DFT results

| Compound | System | Method | Remark | ΔG°(25 °C) [kJ mol⁻¹] |
|---|---|---|---|---|
| aqueous conversion of [RuO3(OH)(H2O)]⁻ (trigonal bipyramidal, triplet) to [RuO2(OH)3]⁻ (trigonal bipyramidal, triplet) | reaction balanced with liquid water | r2SCAN-D4/SMD//B3LYP-D4 with no outer waters | not checked against measurements | 4.1 |
| aqueous conversion of [TaF2(OH)4]⁻ (octahedral, singlet) to [TaOF2(OH)2(H2O)]⁻ (octahedral, singlet) | reaction balanced with liquid water | ωB97M-V/SMD//B3LYP-D4 with no outer waters | not checked against measurements | -0.2 |
| aqueous conversion of [Co(C3H6NO3)(H2O)4]⁺ (octahedral, quartet, ligand bound by 1 amine N and 1 carboxyl O, protonated at alcohol O) to [Co(C3H6NO3)(H2O)3]⁺ (octahedral, quartet, ligand bound by 1 alcohol OH, 1 amine N and 1 carboxyl O, protonated at coordinated alcohol O) | balanced by liquid water; ligand, in any protonation state: L-serinate | LC-ωPBE-D3(BJ)/SMD//B3LYP-D4 with no outer waters | not checked against measurements | -5.2 |
| aqueous conversion of [Zn(HO2)3(H2O)2]⁻ (trigonal bipyramidal, singlet, ligand bound by 3 O, protonated at O ×3) to [Zn(HO2)(H2O2)2(OH)2]⁻ (trigonal bipyramidal, singlet, ligand bound by 1 O and 2 OH, protonated at O ×3 and coordinated O ×2) | balanced by liquid water; ligand, in any protonation state: peroxide | PBE0-D3(BJ)/SMD//B3LYP-D4 with no outer waters | not checked against measurements | -10.9 |
| aqueous conversion of [SiO(H2SiO4)(OH)2]²⁻ (tetrahedral, singlet, ligand bound by 1 O, protonated at O ×2) to [Si(H2SiO4)(OH)4]²⁻ (trigonal bipyramidal, singlet, ligand bound by 1 O, protonated at O ×2) | balanced by liquid water; ligand, in any protonation state: silicate | LC-ωPBE-D3(BJ)/SMD//B3LYP-D4 with no outer waters | not checked against measurements | 24.4 |
| aqueous conversion of [Co(C6H4O2)2]²⁻ (distorted tetrahedral, quartet, ligand bound by 4 phenolic O) to [Co(C6H4O2)2(H2O)]²⁻ (trigonal bipyramidal, quartet, ligand bound by 4 phenolic O) | balanced by liquid water; ligand, in any protonation state: catecholate | r2SCAN-D4/SMD//B3LYP-D4 with no outer waters | not checked against measurements | 16.7 |
| aqueous conversion of [NbO(O2)(OH)(H2O)3] (distorted pentagonal bipyramidal, singlet, ligand bound by 2 O) to [Nb(O2)(OH)3(H2O)] (trigonal prismatic, singlet, ligand bound by 2 O) | balanced by liquid water; ligand, in any protonation state: peroxide | r2SCAN-D4/SMD//B3LYP-D4 with no outer waters | not checked against measurements | -12.3 |
| aqueous conversion of [Zr(OH)2(H2O)6]²⁺ (dodecahedral, singlet) to [Zr(OH)2(H2O)4]²⁺ (octahedral, singlet) | reaction balanced with liquid water | PBE0-D3(BJ)/SMD//B3LYP-D4 with no outer waters | not checked against measurements | -19.2 |